Calculated properties

r2SCAN+rVV10 gives the reaction O-Ti(OtBu)3* + H2O → O-Ti(OH)(OtBu)2* + tBuOH (co-reactant's ligand exchange; following O-H* + Ti(OtBu)4 → O-Ti(OtBu)3* + tBuOH; the grafted Ti is bonded to one O of the surface) on α-cristobalite SiO2(101) surface with 4.9 single silanol groups/nm² (cell area 1.63 nm²) (remark: this method missed its lab check on barriers; a higher saddle may lie on the way) an activation energy E_a measured from the adsorbed state of 0.51 eV, an E_TS relative to the separated reactants of -0.26 eV, an activation barrier for the reverse reaction, starting from the adsorbed products of 0.18 eV and an overall barrier for reaction and desorption, taken as the largest uphill energy difference from any earlier to any later state of 1.02 eV.